First-principles data

aminated monoclinic HfO2(001), with 3.8 bridging NH2 and 3.8 bridging OH per nm², band of the rock of CH3 bonded to Si (the 3rd highest in wavenumber of 3 such; one mode per cell) at the reacting site after the step N-H* + SiMe3(NMe2) → N-SiMe3* + HNMe2, 1.1 nm² cell by r²SCAN+rVV10 (remark: not checked against measurements; the product may have lower forms) → infrared intensity I_⊥ (per cell, field perpendicular to the surface plane) 0.0 km/mol
Q³ α-cristobalite SiO2(101) surface (4.9 SiOH nm⁻²), band of the Si-O stretch of OH bonded to La and Si (mixed with the Si-O stretch of OH bonded to Si; one mode per cell) at the reacting site before the step La-O-H* + HfCl4 → La-O-HfCl3* + HCl (earlier: LaCp3 binds at O-H and loses Cp as CpH, then H2O replaces the grafted group's Cp with OH, releasing CpH (twice)), 1.6 nm² cell by PBEsol (remark: not checked against measurements; other bonds also changed, which the equation doesn't show; rough, from few k-points) → in-plane IR intensity per cell (x + y) 150 km/mol
quartz-type GeO2, Ag at an interstitial site, in the lowest form on its migration path by r2SCAN (remark: not checked against measurements) → lowest principal value of the force dipole tensor at defect charge q = +1, Fermi level at the top of the valence band (positive when it dilates the crystal) 1.3 eV, middle eigenvalue of the elastic dipole tensor, charge state +1, E_F at the valence band maximum (positive for lattice expansion) 3.9 eV, maximum eigenvalue of the elastic dipole tensor P_ij for q = +1 and E_F = E_VBM (positive = expansive) 8.3 eV
aqueous Si-N bond cleavage of SiF2-NH within the ring cluster SiF2NH(SiH2NH) (silicon nitride model) by F⁻, 3 further explicit waters, etchant at 1 mol/L, associative path by LC-ωPBE-D3(BJ)/SMD//B3LYP-D4 (remark: this method missed its lab check; ωB97M-V's Si-N barriers are far below those from measured etch rates) → ΔG‡ at 25 °C (maximum rise in G from the reactants or any prior minimum) 36.9 kJ mol⁻¹, decadic logarithm of the Eyring–Polanyi rate per bond in s⁻¹ at 25 °C with etchant at 1 mol dm⁻³ 6.3
the reaction cyclo[CH(CH3)CH2CH2CH2CH2]* → cyclo[C(CH3)CH2CH2CH2CH2]* + H* on Sc/Si-terminated ScSi(010) (axes c < a < b) by RPBE//rev-vdW-DF2 (remark: the reactant is unbound in this method, so this means little) → activation barrier relative to the adsorbed reactant 1.46 eV
4H-SiC, substitutional Ti on the Si site complexed with F at an interstitial site, 4H polytype, charge +1, on the Si site with 4 C at 1.88 to 1.89 Å, atom: C with 1 F at 1.45 Å and 3 Si at 1.87 Å, 1.4 Å from the defect by r2SCAN → ground-state partial charge on carbon from Bader analysis -1.49 e, change in C Bader charge relative to the perfect crystal 1.24 e
a bilayer of GaSe-type GaInSe2 (Se-Ga-In-Se from the bottom) on GaSe-type GaInSe2 (Se-In-Ga-Se from the bottom) sliding from AbbA BccB to AbbA CaaC stacking, sites lettered from the bottom, anions in capitals by optB86b-vdW (remark: not checked against measurements; sensitive to the choice of valence shells) → shear domain wall energy (Frenkel-Kontorova model) 0.670 eV/nm, formation energy of a tensile domain wall within the FK model 1.096 eV/nm, tensile domain wall width (Frenkel-Kontorova model) 5.86 nm
HfSiO4 (space group I41/amd), Si-on-Hf antisite defect complexed with a Si-on-Hf antisite defect, charge +3, spin 3/2, about C1 symmetry by r²SCAN on HSE06 geometries → total net spin on hafnium atoms -0.03 electrons, total net spin on oxygen atoms 3.07 electrons, total net spin on silicon atoms -0.04 electrons
wurtzite GaN (space group P63mc), Sc on Ga's site next to interstitial N, net spin 1 μB at charge 0 and 0 μB at charge -1 by DD-r²SCAN (remark: such values missed their lab check) → structural relaxation energy of the q = 0 state from the atomic positions of the q = -1 state 1.02 eV, Huang–Rhys factor S for relaxation in charge state 0 from the geometry of charge state -1 36, energy of the effective phonon mode at charge 0, 1D configuration coordinate for the 0/-1 transition 26 meV, structural relaxation energy of the q = -1 state from the atomic positions of the q = 0 state 0.91 eV, Huang–Rhys factor S for relaxation in charge state -1 from the geometry of charge state 0 19, energy of the effective phonon mode at charge -1, 1D configuration coordinate for the 0/-1 transition 44 meV
amorphous GeS2, reaction Ge-S + H2 → Ge-H + H-S of one molecule with one Ge-S bond, at one 2.26 Å bond picked as typical, with the attacked Ge bonded to 4 S, and the leaving S to 2 Ge at an angle of 82° to the bond, before the molecule comes by r²SCAN+rVV10 (remark: a learned potential made the glass) → Bader charge on the attacked Ge atom 1.39 e, QTAIM charge of the leaving S atom -0.71 e
polar orthorhombic (Pca21) HfO2 with Sr on 3.12% of the cation sites and Ta on 6.25% of the cation sites, stress-free, one quasi-random Hf29Ta2SrO64 cell by PBEsol (remark: not checked against measurements) → K_VRH 212 GPa, Hill average of the shear modulus, μ_H 109 GPa
polar orthorhombic (Pca21) ZrO2 with Nb on 6.25% of the cation sites and N on 3.12% of the anion sites, stress-free, one quasi-random Zr30Nb2O62N2 cell, uniform polarization reversal with the polar and spacer layers swapping roles by r²SCAN+rVV10 (remark: the band's highest image may be no saddle; another path to the same state is lower) → V‡ per cation site 36.51 Å3, calculated bandgap (at the transition state) 3.85 eV
amorphous In-Zn mixed oxide with a molar In-to-Zn ratio of 2:1, In atom (neighbours O at 2.07, 2.13, 2.15, 2.18 and 2.22 Å; nearest metal In at 2.93 Å; 5.6 Å from the defect) at an O vacancy holding one H (charge 0; as H on metal; the missing O was bonded to 3 In; nearest metals In at 1.8 Å, In at 2.3 Å, In at 2.3 Å, Zn at 3.1 Å and In at 3.5 Å) by HSE06 on r²SCAN geometries (remark: not checked against measurements; a learned potential made the glass; it may ionize in a larger cell; this method's Ga and In couplings were 30 to 70% too small in two measured radicals; the isotropic part lacks core polarization; this form is never the stable one in HSE06) → A_iso(¹¹⁵In) 46.1 MHz, ¹¹⁵In hyperfine interaction along the principal axis of weakest coupling 44.5 MHz, intermediate-magnitude principal value of the ¹¹⁵In hyperfine tensor 44.8 MHz, principal ¹¹⁵In hyperfine coupling constant of greatest magnitude 49.0 MHz
gas-phase abstraction reaction of Br atoms with Al(C2H5)3 to give Al(CH3CH)(C2H5)2 and HBr by collision-limit rate theory on ωB97M-V//ωB97X-D3(BJ) (remark: no saddle was found, and the real rate may be far lower; the pair may be trapped as a complex) → log10 of an upper bound on the high-pressure-limit rate coefficient in cm³ molecule⁻¹ s⁻¹ at 100 °C -11.6, log10 of an upper bound on the high-pressure-limit rate coefficient in cm³ molecule⁻¹ s⁻¹ at 200 °C -10.7, log10 of an upper bound on the high-pressure-limit rate coefficient in cm³ molecule⁻¹ s⁻¹ at 300 °C -10.2, log10 of an upper bound on the high-pressure-limit rate coefficient in cm³ molecule⁻¹ s⁻¹ at 400 °C -9.8
addition of C2H2O4 to [TeO(C2O4)(OH)3]⁻ in water to give [TeO(C2HO4)2(OH)3]⁻, ligand, in any protonation state: oxalate by ωB97M-V/C-PCM//B3LYP-D4 with no outer waters (remark: not checked against measurements, and ωB97M-V/SMD's mean absolute error on binding constants is 9.3 log units) → base-10 logarithm of the equilibrium constant at 25 °C -8.2
amorphous In-Ga-Zn oxide (In:Ga:Zn = 1:1:2), Ga atom (bonded to 4 O; 3.81 Å from the defect) at an O vacancy holding one H (charge +1; as H on metal; the missing O was bonded to 1 Ga and 3 Zn; nearest metals Zn at 1.8 Å, Zn at 1.8 Å, Zn at 2.2 Å, Ga at 2.7 Å and Zn at 3.3 Å) by r2SCAN (remark: not checked against measurements; a learned potential made the glass; without the cell's charged background, about 0.2 eV higher per unit of positive charge; with the core hole its sign may differ) → initial-state Ga 1s core-level binding energy shift relative to the Ga average in the defect-free film 0.06 eV, Ga 1s BE shift (initial state only, same atom, defective minus pristine) 0.08 eV
one Y atom on free-standing monolayer 1H-MoTe2 with one Te vacancy in the upper face by HSE06+rVV10 on r²SCAN+rVV10 geometries (remark: not checked against measurements; from below, a trap on the path costs more to leave; the highest hop lies on one face, not in the crossing) → activation energy for passing through the sheet from above, starting from the landing site 4.42 eV, out-of-plane diffusion barrier across the sheet from the bottom side, from the landing site 1.07 eV
hydroxylated α-Al2O3(0001) (15.3 bridging OH/nm²), ordered monolayer of the silanetriol C11H24O3Si (O-H* + R-Si(OH)3 → O-Si(OH)2R* + H2O, R = undec-10-enyl), 3.41 molecules per nm², 2 per cell by rev-vdW-DF2 (remark: not checked against measurements; the silanes aren't cross-linked) → reaction energy per molecule relative to the uncoated surface and gas-phase molecules (negative = favorable) -1.16 eV, ΔE_rxn per unit area (vs uncoated surface + gas, negative if exothermic) -4.0 eV/nm²
reaction Mo(CH2CHCHCH2)3(g) + 2 (CH3)3CNH2(g) → Mo(s) + 2 CH3C(CH2)CH3(g) + 4 CH3CHCH2(g) + N2(g) by optB88-vdW//rev-vdW-DF2 (remark: this method missed its lab check, putting depositions too far uphill) → ΔE_el for the reaction 0.30 eV, Gibbs free energy of reaction at 200 °C and 1 bar partial pressure of each gas -3.71 eV, Gibbs free energy of reaction at 300 °C and 1 bar partial pressure of each gas -4.47 eV, Gibbs free energy of reaction at 400 °C and 1 bar partial pressure of each gas -5.22 eV
Ni at the Σ3 (111)[1-10] symmetric tilt grain boundary in fcc Rh, one solute atom per 0.75 nm² by RPBE (remark: the same calculation in r2SCAN missed its lab check) → solute binding energy at the most stable site relative to a substitutional site in bulk Rh, negative if bound -0.03 eV
a-Al2O3-coated a-InGaZnO4, O atom (bonded to 3 Al at 1.82 to 2.13 Å and 1 In at 2.13 Å; bonded to the added In; 4.0 Å into the amorphous Al2O3 from the interface) at In on Al's site (charge 0; 5.1 Å into the amorphous Al2O3 from the interface) in a stack by PBEsol ΔSCF on HSE06 geometries (remark: atoms' shifts narrowly missed their lab check; one small model of the interface) → O 1s core-level shift with respect to the mean binding energy in the interior of a-Al2O3 without the defect 0.55 eV, initial-state contribution to the O 1s core-level shift relative to the mean line position inside defect-free amorphous Al2O3 1.05 eV, final-state contribution to the O 1s core-level shift relative to the mean line inside defect-free amorphous Al2O3 -0.50 eV
reaction 5 MoOCl4(g) + 26 SiH3Cl(g) → Mo5Si3(s) + 5 SiCl4(g) + 13 SiCl2(g) + 5 SiO(g) + 39 H2(g) by ωB97M(2) with measured sublimation enthalpies and rev-vdW-DF2's formation energy of the solid (remark: the same calculation in ωB97M-V missed its lab check) → change in enthalpy on reaction, ΔH, at 298 K 3.72 eV
AlAs, substitutional O on the As site complexed with a vacant Al site, in its lowest form at each charge by r2SCAN (remark: not checked against measurements) → lowest principal value of the force dipole tensor at defect charge q = -2, Fermi level at the top of the valence band (positive when it dilates the crystal) -18.6 eV, middle eigenvalue of the elastic dipole tensor, charge state -2, E_F at the valence band maximum (positive for lattice expansion) -18.6 eV, maximum eigenvalue of the elastic dipole tensor P_ij for q = -2 and E_F = E_VBM (positive = expansive) -9.9 eV
Ti(OiPr)4 adsorbed on bare rutile TiO2(110), coverage 0.65 per nm², intact by rev-vdW-DF2//r²SCAN+rVV10 (remark: not checked against measurements; depends on the slab's thickness; at best metastable, as a reacted form is lower in r2SCAN+rVV10) → E_slab+ads − E_slab − E_ads,free -2.17 eV
CH3CH2CHC adsorbed on Al/Ru-terminated RuAl(110) by rev-vdW-DF2 → minimum bond length from adsorbed-species carbon to surface ruthenium 1.90 Å, minimum bond length from adsorbed-species carbon to surface aluminum 2.52 Å, maximum C-C bond length within the adsorbate 1.53 Å
the reaction Ir(MeCp)(chd)* → Ir(MeCp)* + chd* on Ir(111) precovered with 5.6 CO per nm², 1.61 nm² cell, chd: 1,3-cyclohexadiene by harmonic transition-state theory on RPBE//rev-vdW-DF2 (remark: any barrier to entering the layer is left out; DFT didn't follow the whole path; may be too fast, as any rise to the separated fragments isn't counted) → log10 γ (reaction probability per gas-phase collision with the surface, no blocking by the layer, 300 °C) -29.0
Ni(CO)3 adsorbed on Ni(111) by rev-vdW-DF2 (remark: this method missed its lab check; some starts fell apart, so it may be short-lived) → formation energy taking Ni(s), CH4(g), H2O(g) and H2(g) as the reference states 3.51 eV
ZnF2(110) surface, ligand transfer F* + SnCl4 → Cl* + SnFCl3, which hands Cl to a top Zn atom (originally bonded to 5 F), 1.65 nm² cell by HSE06-D3(BJ)//r²SCAN+rVV10 (remark: r2SCAN+rVV10 missed its lab check on barriers; a higher saddle may lie on the way) → activation barrier relative to the adsorbed state 0.17 eV, saddle-point energy relative to the separated reactants -1.03 eV, E_a,rev (from the adsorbed products) 0.48 eV
wurtzite ZnO (space group P63mc), Cu on Zn's site next to Si on Zn's site, charge +2, C1 symmetry, local vibrational mode: the 3rd highest of 4, mainly a stretch of O-Si by HSE06 at r²SCAN's lattice (remark: its lab check passed, but had no case like this) → harmonic frequency 826 cm-1
interstitial H near the interface of SiO2 on relaxed Si0.25Ge0.75(001), 8.6 Å into the Si0.25Ge0.75 from interface 1, bonded to 1 Ge + 1 Si at charge +1, bonded to 1 Si at charge -1 by TASK (remark: one site in one model; the same calculation in HSE06 missed its lab check) → (+1/-1) charge transition level above the VBM of Si0.25Ge0.75 0.26 eV
amorphous Ga-Zn mixed oxide with a molar Ga-to-Zn ratio of 2:1, Ga atom (neighbours O at 1.84, 1.85 and 1.91 Å; H at 1.57 Å; nearest metal Zn at 2.96 Å; 1.57 Å from the defect) at interstitial H (charge -1; as H on metal; nearest metals Ga at 1.6 Å, Ga at 2.7 Å, Zn at 2.8 Å, Zn at 3.0 Å and Ga at 3.0 Å) by LAK on r²SCAN geometries (remark: such values missed their lab check; a learned potential made the glass; usually not the lowest form at this charge; includes a lasting rearrangement of the glass) → ⁷¹Ga quadrupole coupling constant (C_Q) 22.2 MHz, η (EFG) 0.49
C diffusion along the coincidence interface of Cu(111) with two sheets of 2H-MoS2, matched at 19:12 surface cells, rotated by 6.6°, MoS2 strained by -0.2% and -0.2% by RPBE+D4 (remark: the same calculation in r2SCAN missed its lab check; an idealized interface) → carbon interstitial migration energy in the [-101] direction 0.94 eV, carbon interstitial migration energy in the [1-21] direction 0.94 eV